First-principles data

hybrid DFT (HSE06) predicts that the (Ta_Hf–Y_Hf) defect complex in baddeleyite-type HfO2 (charge -1, spin 1/2, about C1 symmetry, nucleus: Hf with 7 O at 2.04 to 2.24 Å, 3.41 Å from the atom with the most spin) (remark: hardly checked against measurements for such a metal; the isotropic part lacks core polarization) has a principal ¹⁷⁷Hf hyperfine value (smallest in size) of 20.1 MHz, a principal ¹⁷⁷Hf hyperfine value (middle in size) of 20.9 MHz and a principal ¹⁷⁷Hf hyperfine value (largest in size) of 21.4 MHz.